crystal & symmetry & system & method & result \\
\hline
Hf2Al & I4/mmm & - & LDA & lowest optical phonon at the zone centre (negative if imaginary) 127.0 cm⁻¹ \\
B$_5$P$_2$AsSb$_2$ & #160 & - & PET-MAD-S 1.6 (machine-learned potential) & lowest optical phonon at the zone centre (negative if imaginary) 74.17 cm⁻¹; mean lattice thermal conductivity at 300 K 148.5 W/(m K); lattice thermal conductivity across the c axis at 300 K 194.7 W/(m K); mean lattice thermal conductivity at 300 K with a single isotope of each element 169.6 W/(m K) \\
CsScMnCl$_6$ & #149 & - & r2SCAN & lowest optical phonon at the zone centre (negative if imaginary) 45.78 cm⁻¹ \\
Ca4MgTe5 & Immm & +1% biaxial strain in the (001) plane & r2SCAN & lowest optical phonon at the zone centre (negative if imaginary) -64.89 cm⁻¹; mean electronic relative permittivity 6.157; long-wavelength refractive index (mean over directions) 2.481 \\